Simulation summary

* gas-phase reaction [ZrPh4]2 → 2 ZrPh4: a collision-limit estimate on r²SCAN-D4//PBE0-D3(BJ) (remark: not checked against measurements; at the collision or kT/h limit) log10 of an upper bound on the high-pressure rate constant in s⁻¹ (200 °C) 13.0, log10 of an upper bound on the high-pressure rate constant in s⁻¹ (300 °C) 13.1
* cleavage of nitrogen from surface-bound CH3N, with CH3 and N both staying adsorbed, on Mo3Si(110) terminated by silicon: r²SCAN+rVV10//rev-vdW-DF2 (remark: not checked against measurements) reaction energy (each species adsorbed separately) 0.27 eV
* TiN(111), with a full layer of O in the places of the next N, and H on one O in three, carrying the product of O-H* + MoO2Cl2 → O-MoO2Cl* + HCl, reaction MoO2Cl* + H2 → MoHO2* + HCl, 0.93 nm² cell: r²SCAN+rVV10 (remark: not checked against measurements; a structure isn't fully relaxed; includes a surface proton's move) activation barrier (from the adsorbed state) 1.71 eV
* amorphous Si3N4 surface with 4.3 NH2 nm⁻² and 4.3 NH nm⁻², Mo(CO)6 adsorbed on a full inhibitor layer of hexafluoroacetylacetone (enol) (bound by Hhfac + NH2* → C5HO2F6* + NH3; 1.7 per nm²), less one molecule per cell,, slab cell with a surface area of 1.16 nm²: r²SCAN+rVV10 (remark: one patch of a glass that a learned potential made; the slab has a lower form) shortest distance from the molecule's O to the surface's H 2.39 Å, height of the precursor's Mo above the undisturbed layer's top heavy atom -0.1 Å, net Bader charge of the adsorbed molecule -0.02 e
* MgSiO3 glass, reaction Mg-O + H2O → Mg-OH + H-O of one molecule with one Mg-O bond, a single bond of length 1.91 Å selected for low TS energy, target Mg bound to 5 O, departing O bound to 1 Si plus 2 Mg at 88° and 170° from the bond: r²SCAN on r²SCAN+rVV10 geometries (remark: barely checked against measurements; a learned potential made the glass; other bonds change too; probably about 0.2 eV too low, to judge by coupled cluster on molecules; the search is unsure in glasses with a metal; includes the molecule's move from another atom, where it may react more easily; the attacked bond doesn't fully break) activation barrier (from the molecule's lowest state beside the bond) 0.60 eV
* cubic rocksalt (B1) ZnO with lithium and indium substituting 8.33% and 8.33% of the cations, respectively, cell and ions relaxed to zero stress, single Zn40Li4In4O48 SQS cell: r²SCAN+rVV10 (remark: not checked against measurements) lattice constant a 4.279 Å
* 2H-MoTe2, Cl_Te defect: r²SCAN+rVV10 (remark: this charge state isn't settled) distance from the Cl atom to its nearest neighbour, Mo (charge 0) 2.45 Å, displacement of the Cl atom from the lattice site (charge 0) 0.27 Å
* symmetric Σ5 [001] tilt grain boundary on the (310) plane of CsCl-type RuAl containing Ti in place of Al, 1.18 solute atoms/nm²: PBEsol (remark: not checked against measurements; the solute's site lies off the boundary plane) segregation energy from the same sort of site in bulk RuAl (negative if bound) (most stable site) 0.11 eV
* InGaZnO4:Mg (R3m, 11.1% substitution on the Zn site, [Mg] = 1.4×10²¹ cm⁻³), Ga and Zn ordered into separate layers, periodic impurities in the neutral charge state, lattice vectors from r2SCAN before doping, SOC off: LAK on r²SCAN geometries (remark: not checked against measurements) number of free carriers per dopant in the host's bands 0.00
* Ge(110), with one H on each top Ge atom, etch step (*Ge)(*GeH)2GeH + HF(g) + NH3(g) → (*Ge)(*GeH)2GeF + H2(g) + NH3(g) (HF replacing H, with NH3 as the proton's relay), 1.36 nm² cell: RPBE//r²SCAN+rVV10 (remark: not checked against measurements) co-adsorption energy of both molecules before reaction (negative if bound) -0.49 eV, reaction energy (from the separated reactants to the separated products) -0.34 eV, reaction energy (from the separated reactants to the adsorbed products, before desorption) -0.33 eV, desorption energy of both gaseous products -0.02 eV
* methyl-functionalized amorphous SiO2 (model of SiOCH) with 2.8 Si-CH3/nm² and 1.4 OH/nm², reaction O-H* + Hf(NMe2)4 → O-Hf(NMe2)3* + HNMe2 (Hf(NMe2)4 = tetrakis(dimethylamido)hafnium) at a full inhibitor layer of bis(dimethylamino)dimethylsilane (bound by SiMe2(NMe2)2 + H* → SiC4H12N* + C2H7N; 0.7 per nm²), 10 Pa gas pressure, 1.45 nm² cell: transition-state theory on ωB97M-V//r²SCAN+rVV10 (remark: not checked against measurements; from a constrained structure, not a true saddle; one patch of a glass that a learned potential made; the slab may have a lower form; the top may be a constrained point on the way into the layer; with estimated vibrations) Arrhenius activation energy of the reaction from the adsorbed state (250 °C) 0.61 eV, log10 of the rate constant of the reaction from the adsorbed state in s⁻¹ (250 °C) 4.0, log10 of the reverse rate constant in s⁻¹ (250 °C) -2.9, log10 of the reaction probability per collision (250 °C) -7.3
* freestanding anatase (I41/amd) TiO2 (001) slab with 6 cation layers, (2×2) cell, 6 H2O(ads)/57 Å² on each side: LDA on r²SCAN+rVV10 geometries (remark: the same calculation in r2SCAN+rVV10 missed its lab check) surface energy (mean of both faces, relative to the crystal and free H2O at 0 K) -0.94 J/m², energy change from the bare film (per H2O taken up, negative if favorable) -1.346 eV
* pristine Ru(0001), surface Ru atom (bonded to 9 Ru, and to O of the adsorbate; level with the adsorbate-free surface's top heavy atom) beside intact adsorbed tBuCOOH, surface concentration Γ = 0.99 nm⁻²: r²SCAN+rVV10 shortest bond length Ru-Ru 2.60 Å, longest bond length Ru-Ru 2.73 Å, bond length Ru-O (to the adsorbate) 2.13 Å
* an isolated pair of neutral Ni and Os atoms, lowest electronic state found, spin-unrestricted: scalar-relativistic MP2 (remark: unlike r2SCAN's) net number of unpaired spins (1.5 Å apart) 0.00
* splitting of surface-bound Mo(NH3)(PF3) into surface-bound Mo(NH2)(PF3) and one hydrogen adatom on the (001) face of beta-Mo2N terminated by molybdenum and nitrogen: harmonic transition-state theory on r²SCAN+rVV10//rev-vdW-DF2 (remark: the same calculation in rev-vdW-DF2 missed its lab check on barriers) log10 of the forward rate constant in s⁻¹ (200 °C) 5.2, log10 of the forward rate constant in s⁻¹ (300 °C) 6.4, log10 of the forward rate constant in s⁻¹ (400 °C) 7.3, log10 of the backward rate constant in s⁻¹ (300 °C, per site at unit coverages) -3.6
* fourth transition state in the aqueous cleavage of the Si-N bond of Si(NH2)(OH)2-NH2 (a cluster model of silicon nitride) by water (helped by H3PO4), 3 further explicit waters, etchant at 1 mol/L, associative path; at this point: Si-N breaks: ωB97M-V/SMD//B3LYP-D4 Si-N Wiberg bond order (bond to the leaving group) 0.11, intrinsic atomic orbital charge on the central Si 1.91 e, intrinsic atomic orbital charge on the leaving N -0.85 e
* gaseous WCl4Br, name: bromotetrachlorotungsten: ωB97M-V//ωB97X-D3(BJ) (remark: not checked against measurements) adiabatic ionization energy 8.75 eV, vertical electron affinity 3.31 eV, adiabatic electron affinity 3.63 eV, anion vertical detachment energy 3.84 eV
* antiparallel bilayer ZrSe2 sliding from AbC AcB to AbC BaC stacking, +4% in-plane biaxial strain, sites labeled bottom to top, uppercase for anions and lowercase for cations: optB86b-vdW (remark: not checked against measurements; sensitive to the choice of valence shells) energy of a shear domain wall (Frenkel-Kontorova model) 0.597 eV/nm, energy of a tensile domain wall (Frenkel-Kontorova model) 0.896 eV/nm, width of a tensile domain wall (Frenkel-Kontorova model) 6.24 nm
* Li (single atom) / free-standing 1L h-BN with divacancy, adatom at its adsorption site, supercell with 70 sheet atoms: HSE06+rVV10 on r²SCAN+rVV10 geometries highest filled level relative to the vacuum (on the atom's side) -6.04 eV, lowest empty level relative to the vacuum (on the atom's side) -3.88 eV
* Mo(110)/m-Hf0.5Zr0.5O2(001) (P21/c)/Mo(110) capacitor under short-circuit boundary conditions, 8 cation planes thick, ordered alloy, clamped to the polar phase's lattice, twofold axis a along the polar phase's long axis, bcc Mo strained to fit the film, abrupt single-domain model: PBEsol with a finer k-mesh on r²SCAN+rVV10 geometries (remark: not checked against measurements) energy relative to the same capacitor with a polar film -23 meV per formula unit
* the gas-phase reaction BCl2(OEt) → BCl2 + OEt: a collision-limit estimate on r²SCAN-D4//PBE0-D3(BJ) (remark: not checked against measurements) log10 of an upper bound on the high-pressure rate constant in s⁻¹ (200 °C) -38.6, log10 of an upper bound on the high-pressure rate constant in s⁻¹ (300 °C) -28.4, log10 of an upper bound on the high-pressure rate constant in s⁻¹ (400 °C) -21.3
* tetragonal (P42/nmc) Hf0.5Zr0.5O2, clamped to the polar phase's (001) plane at 0% biaxial strain, in its own lowest orientation, one quasi-random Hf16Zr16O64 cell: r²SCAN+rVV10 volume per cation site 33.49 Å³, mean in-plane stress (positive if tensile) 0.9 GPa
* reaction Bi(OH)3(g) + e⁻ → Bi(OH)2(g) + OH⁺(g) + 2e⁻: B2GP-PLYP-D3(BJ)//ωB97X-D3(BJ) (remark: not checked against measurements) thermochemical threshold energy at 0 K 16.30 eV
* gas-phase ion-pair formation e⁻ + WF5(OtBu) → WF5⁻ + OtBu⁺ (rearranged) + e⁻: PBE0-D3(BJ)//ωB97X-D3(BJ) (remark: not checked against measurements) thermochemical threshold energy at 0 K 7.69 eV
* surface reaction CH3F_ads → CH3_ads + F_ads on single-crystal Ir(111): RPBE//rev-vdW-DF2 (remark: not checked against measurements) reaction energy (each species adsorbed separately) -0.18 eV
* electron-impact ion-pair formation of Ir⁺ and S⁻ from gas-phase IrS: B2GP-PLYP-D3(BJ)//ωB97X-D3(BJ) (remark: not checked against measurements; includes a large, rough spin-orbit shift; a ground state's spin is unsure) thermochemical threshold energy at 0 K 11.14 eV
* non-crystalline In-Ga oxide of metal composition In:Ga = 1:1, Ga atom (bonded to 5 O; 3.26 Å from the defect) at an O vacancy (charge 0; the missing O was bonded to 2 In and 1 Ga; nearest metals In at 1.8 Å, In at 2.3 Å, Ga at 3.0 Å, Ga at 3.1 Å and Ga at 3.3 Å): r2SCAN (remark: such values missed their lab check; a learned potential made the glass) quadrupole coupling C_Q of ⁷¹Ga 19.1 MHz, field-gradient asymmetry η 0.55
* amorphous Al2O3 with 7.2 F per nm², surface Al atom (bonded to F and 4 O, and to S of the adsorbate; 1.8 Å below the adsorbate-free surface's top heavy atom) beside intact adsorbed H2S, coverage 0.90 per nm²: r²SCAN+rVV10 (remark: one small patch, and a learned potential made the glass; the surface is metastable, as it has a lower form; a bond of the surface opens) bond length Al-F 1.82 Å, shortest bond length Al-O 1.83 Å, longest bond length Al-O 2.09 Å, bond length Al-S (to the adsorbate) 2.49 Å
* antiferroelectric PbZrO3, Al_Pb defect, 4h site, CN = 8 (O), d_avg = 2.73 Å: HSE06 (remark: a lower state may be missing; a charge may not be stable; the host's gap is unsure; not checked against measurements) transition level above valence band (+1/0) 3.73 eV, transition level below conduction band (+1/0) 0.15 eV, transition level above valence band (0/-1) 3.83 eV, transition level below conduction band (0/-1) 0.05 eV
* Mo(110)-(2×1) with 0.5 ML of O in threefold hollow sites, surface O atom (bonded to 3 Mo, and to Zr of the adsorbate; 0.1 Å above the adsorbate-free surface's top heavy atom; one of 2 alike) beside reacted ZrCp(NMe2)3 (split into C9H17N2Zr (on Mo and O) and C2H6N (on Mo)), surface concentration Γ = 0.89 nm⁻²: RPBE ΔSCF on r²SCAN+rVV10 geometries (remark: its lab check passed, but had no case like this; other products may be lower) core-level O 1s binding energy (from the Fermi level, calibrated to one measured line) 530.74 eV
* solid In(iPr-amd)3, molecular crystal, space group R3, 1 formula unit per primitive cell, an ordered model of a disordered crystal: PBE0-D4//rev-vdW-DF2 (remark: the same calculation in rev-vdW-DF2 missed its lab check on differences between like compounds; melting and decomposition are ignored; this method overstates metal-organics' vapor pressures, on average over tenfold) log10 of the vapor pressure in Pa (25 °C) -0.7, log10 of the vapor pressure in Pa (125 °C) 4.1, log10 of the vapor pressure in Pa (175 °C) 5.7, log10 of the vapor pressure in Pa (225 °C) 6.9, sublimation temperature at a vapor pressure of 1 Torr 349 K
* [CoI(H2O)5]⁺(aq), geometry: octahedral, multiplicity: 4: ωB97M-V/SMD//B3LYP-D4 with no outer waters Wiberg bond order from Co to I 0.29, lowest Wiberg bond order from Co to water 0.13, highest Wiberg bond order from Co to water 0.16